Crystal  Case  Method  Remark  E_b relative to 2 free H atoms (positive if bound), at fixed charge q = +1 [eV]  E_b relative to 2 free H atoms (positive if bound), at fixed charge q = 0 [eV]  Total binding energy with respect to 2 isolated H atoms (positive = stable), Fermi level at the middle of the a-HfO2 band gap [eV]  E_b relative to 2 free H atoms (positive if bound), E_F at the CBM of a-HfO2 [eV]
V_O + 2 H near the a-HfO2/a-SiO2 interface  5.5 Å from interface 1 on the amorphous SiO2 side  HSE  one site in one model; not checked against measurements  4.06  4.27  4.27  4.27